First-principles data

At the r²SCAN+rVV10 level, an unsupported 5-cation-layer (111) slab cleaved from ferroelectric o-ZrO2 (Pca21) (polarization along c, chlorine substituted for oxygen 2:1 on both surfaces, 1 O replaced per surface per 46 Å² cell) (remark: not checked against measurements; it may have no barrier to the lower form; only metastable) shows a relative change in interlayer spacing from the bulk value for cation layers 1 and 2 (layer 1 at the positive face of the polarisation) of 1.0 %, a relative change in interlayer spacing from the bulk value for cation layers 2 and 3 (layer 1 at the positive face of the polarisation) of 1.1 %, a relative change in interlayer spacing from the bulk value for cation layers 3 and 4 (layer 1 at the positive face of the polarisation) of 1.2 % and a relative change in interlayer spacing from the bulk value for cation layers 4 and 5 (layer 1 at the positive face of the polarisation) of 0.9 %.
At the r²SCAN+rVV10 level, a free-standing (011) film of 8 cation layers cut from polar orthorhombic (Pca21) HfO2 (polar axis c, with 1 × (O replaced by 2 F) on each face per 37 Å² cell) (remark: not checked against measurements; it may have no barrier to the lower form; only metastable) shows a relative change in interlayer spacing from the bulk value for cation layers 1 and 2 (layer 1 at the positive face of the polarisation) of -17.4 %, a relative change in interlayer spacing from the bulk value for cation layers 2 and 3 (layer 1 at the positive face of the polarisation) of 10.5 %, a relative change in interlayer spacing from the bulk value for cation layers 3 and 4 (layer 1 at the positive face of the polarisation) of -4.2 %, a relative change in interlayer spacing from the bulk value for cation layers 4 and 5 (layer 1 at the positive face of the polarisation) of 6.2 %, a relative change in interlayer spacing from the bulk value for cation layers 5 and 6 (layer 1 at the positive face of the polarisation) of -4.6 % and a relative change in interlayer spacing from the bulk value for cation layers 6 and 7 (layer 1 at the positive face of the polarisation) of 18.5 %.
At the r²SCAN+rVV10 level, an unsupported 6-cation-layer Hf0.5Zr0.5O2 (001) slab cleaved from the monoclinic P21/c phase (alternating Hf/Zr layers, 1 substitution(s) of 2 F for one O per 27 Å² cell on each side) (remark: not checked against measurements) shows a deviation of the cation interplanar spacing d_1,2 from its bulk value (planes indexed from the higher-vacuum-level surface) of -0.4 %, a deviation of the cation interplanar spacing d_2,3 from its bulk value (planes indexed from the higher-vacuum-level surface) of 0.3 %, a deviation of the cation interplanar spacing d_3,4 from its bulk value (planes indexed from the higher-vacuum-level surface) of 0.1 %, a deviation of the cation interplanar spacing d_4,5 from its bulk value (planes indexed from the higher-vacuum-level surface) of 0.3 % and a deviation of the cation interplanar spacing d_5,6 from its bulk value (planes indexed from the higher-vacuum-level surface) of -0.4 %.